gaseous FeF2, name: iron difluoride
functional: binary-encounter-Bethe (BEB) theory on G0W0 levels//ωB97X-D3(BJ)
remark: not checked against measurements
total electron-impact ionization cross section at 12 eV: 0.0190 Å²
total electron-impact ionization cross section at 15 eV: 0.239 Å²
total electron-impact ionization cross section at 20 eV: 1.32 Å²
total electron-impact ionization cross section at 30 eV: 3.04 Å²
total electron-impact ionization cross section at 50 eV: 4.81 Å²
total electron-impact ionization cross section at 70 eV: 5.57 Å²

gaseous GeH3Et, name: ethylgermane
functional: binary-encounter-Bethe (BEB) theory on G0W0 levels//ωB97X-D3(BJ)
remark: not checked against measurements
total electron-impact ionization cross section at 12 eV: 0.160 Å²
total electron-impact ionization cross section at 15 eV: 1.52 Å²
total electron-impact ionization cross section at 20 eV: 4.21 Å²
total electron-impact ionization cross section at 30 eV: 7.93 Å²
total electron-impact ionization cross section at 50 eV: 10.5 Å²
total electron-impact ionization cross section at 70 eV: 10.8 Å²

gaseous AlH3(SMe2), name: (dimethyl sulfide)trihydridoaluminium
functional: binary-encounter-Bethe (BEB) theory on G0W0 levels//ωB97X-D3(BJ)
remark: not checked against measurements
total electron-impact ionization cross section at 12 eV: 0.864 Å²
total electron-impact ionization cross section at 15 eV: 2.73 Å²
total electron-impact ionization cross section at 20 eV: 6.34 Å²
total electron-impact ionization cross section at 30 eV: 11.1 Å²
total electron-impact ionization cross section at 50 eV: 14.2 Å²
total electron-impact ionization cross section at 70 eV: 14.5 Å²

gaseous NbF5(thf), name: pentafluoro(tetrahydrofuran)niobium
functional: binary-encounter-Bethe (BEB) theory on Hartree-Fock orbitals with an ωB97M-V threshold
remark: not checked against measurements
total electron-impact ionization cross section at 12 eV: 0.0600 Å²
total electron-impact ionization cross section at 15 eV: 0.410 Å²
total electron-impact ionization cross section at 20 eV: 2.55 Å²
total electron-impact ionization cross section at 30 eV: 8.24 Å²
total electron-impact ionization cross section at 50 eV: 14.3 Å²
total electron-impact ionization cross section at 70 eV: 16.8 Å²

gaseous SeO2, name: selenium dioxide
functional: binary-encounter-Bethe (BEB) theory on G0W0 levels//ωB97X-D3(BJ)
remark: not checked against measurements
total electron-impact ionization cross section at 12 eV: 0.00877 Å²
total electron-impact ionization cross section at 15 eV: 0.497 Å²
total electron-impact ionization cross section at 20 eV: 1.81 Å²
total electron-impact ionization cross section at 30 eV: 3.83 Å²
total electron-impact ionization cross section at 50 eV: 5.74 Å²
total electron-impact ionization cross section at 70 eV: 6.34 Å²

gaseous InH3, name: indium trihydride
functional: binary-encounter-Bethe (BEB) theory on G0W0 levels//ωB97X-D3(BJ)
remark: not checked against measurements
total electron-impact ionization cross section at 12 eV: 0.359 Å²
total electron-impact ionization cross section at 15 eV: 1.23 Å²
total electron-impact ionization cross section at 20 eV: 2.61 Å²
total electron-impact ionization cross section at 30 eV: 4.27 Å²
total electron-impact ionization cross section at 50 eV: 5.57 Å²
total electron-impact ionization cross section at 70 eV: 5.78 Å²

gaseous ZrCl3(OEt), name: trichloro(ethoxo)zirconium
functional: binary-encounter-Bethe (BEB) theory on Hartree-Fock orbitals with an ωB97M-V threshold
remark: not checked against measurements
total electron-impact ionization cross section at 12 eV: 0.167 Å²
total electron-impact ionization cross section at 15 eV: 1.79 Å²

gaseous SiHF2Br, name: bromodifluorosilane
functional: binary-encounter-Bethe (BEB) theory on G0W0 levels//ωB97X-D3(BJ)
remark: not checked against measurements
total electron-impact ionization cross section at 12 eV: 0.0326 Å²
total electron-impact ionization cross section at 15 eV: 0.812 Å²
total electron-impact ionization cross section at 20 eV: 2.53 Å²
total electron-impact ionization cross section at 30 eV: 5.41 Å²
total electron-impact ionization cross section at 50 eV: 7.95 Å²
total electron-impact ionization cross section at 70 eV: 8.66 Å²